Compound & Case & Theory & Remark & Initial-state contribution to the Ga 1s binding energy shift from the average over Ga atoms in the defect-free film [eV] & Ga 1s binding energy shift in the initial-state approximation, relative to the same atom without the defect [eV] \\
\hline
amorphous gallium zinc oxide with an atomic Ga:Zn ratio of 2:1 & Ga atom (bonded to 5 O; 2.96 Å from the defect) at interstitial H (charge +1; as a hydroxyl; nearest metals Zn at 2.3 Å, Ga at 2.4 Å, Zn at 2.8 Å, Ga at 3.0 Å and Ga at 3.1 Å) & DFT-r2SCAN & not checked against measurements; a learned potential made the glass; without the cell's charged background, about 0.2 eV higher per unit of positive charge; with the core hole its sign may differ & 0.04 & 0.08 \\
amorphous indium gallium oxide with an atomic In:Ga ratio of 1:2 & Ga atom (bonded to 4 O; 2.87 Å from the defect) at interstitial H (charge -1; as a hydroxyl; nearest metals Ga at 2.4 Å, Ga at 2.6 Å, In at 2.7 Å, Ga at 2.9 Å and In at 2.9 Å) & DFT-r2SCAN & not checked against measurements; a learned potential made the glass; metals trap two of the electrons, and in HSE06 such forms are almost never as stable as charge +1; includes a lasting rearrangement of the glass; without the cell's charged background, about 0.2 eV higher per unit of positive charge; with the core hole its sign may differ & 0.20 & 0.01 \\
amorphous Ga-Zn oxide (Ga:Zn = 1:1) & Ga atom (bonded to 4 O; 3.80 Å from the defect) at interstitial H (charge +1; as a hydroxyl; nearest metals Zn at 2.3 Å, Zn at 2.4 Å, Zn at 2.4 Å, Zn at 2.6 Å and Ga at 3.6 Å) & DFT-r2SCAN & not checked against measurements; a learned potential made the glass; without the cell's charged background, about 0.2 eV higher per unit of positive charge; with the core hole its sign may differ & -0.12 & -0.11 \\
amorphous In-Ga-Zn-O (In:Ga:Zn = 1:2:1) & Ga atom (bonded to 4 O; 3.78 Å from the defect) at an O vacancy (charge +2; the missing O was bonded to 1 In and 2 Ga; nearest metals Ga at 2.1 Å, Ga at 2.3 Å, In at 3.2 Å, In at 3.4 Å and Ga at 3.5 Å) & DFT-r2SCAN & not checked against measurements; a learned potential made the glass; the structure isn't a minimum in HSE06; includes a lasting rearrangement of the glass; without the cell's charged background, about 0.2 eV higher per unit of positive charge; with the core hole its sign may differ & 0.15 & -0.01 \\